{"compound": "alacranite (As8S9)", "system": "(1 1 1) facet", "method": "r2SCAN+rVV10", "E_surf [J/m^2]": 0.2}
{"compound": "Ti3ZnN(1 3 0) surface", "space_group": "Cmcm", "method": "r2SCAN meta-GGA", "E_surf [J/m^2]": 2.0}